Computed values

1. wurtzite GaN, F_i–As_N complex, charge 0, spin 1/2, about Cs symmetry, nucleus: Ga with 3 N at 1.93 to 1.94 Å and 1 As at 2.30 Å, 2.3 Å from the atom with the most spin, mean of 2 alike: HSE06 (remark: this charge is never the stable one) e²qQ/h for ⁶⁹Ga 12.9 MHz, asymmetry parameter η 0.25, Voronoi spin population of the atom 0.006 electrons, s contribution to the site's PAW-sphere spin magnetisation -0.001 electrons, Nd↑ − Nd↓ in the atom's PAW sphere 0.003 electrons